| crystal | space group | functional | incompressibility [GPa] |
|---|---|---|---|
| WOCl4 | I4 | rev-vdW-DF2 | 16 |